elementary step NH3* → NH2* + H* on O-covered Ir(111) with 9.7 preadsorbed O atoms per nm², lateral cell area: 1.03 nm²
functional: harmonic transition-state theory on RPBE//rev-vdW-DF2
remark: the barrier may be too high, as the path starts above the reactants' lowest state; the layer rearranges into a higher form than its reference, and a lower one may exist; the search may have missed a lower arrangement of the layer
log10(reaction probability per collision from the gas) at 300 °C, site blocking by the layer ignored: -15.3